Crystal	System	Method	Remark	Initial-state In 1s binding-energy shift (relative to its element's mean in the defect-free film) [eV]	Initial-state In 1s binding-energy shift (relative to the same atom without the defect) [eV]
amorphous InGaZnO4 (cooled at 270 K/ps)	In atom (bonded to 6 O; 3.42 Å from the defect) at interstitial H (charge -1; as a hydroxyl; nearest metals In at 2.6 Å, In at 2.7 Å, Ga at 2.8 Å, In at 2.8 Å and In at 3.0 Å)	DFT (r2SCAN)	not checked against measurements; a learned potential made the glass; metals trap two of the electrons, and in HSE06 such forms are almost never as stable as charge +1; includes a lasting rearrangement of the glass; without the cell's charged background, about 0.2 eV higher per unit of positive charge; with the core hole its sign may differ	0.24	0.29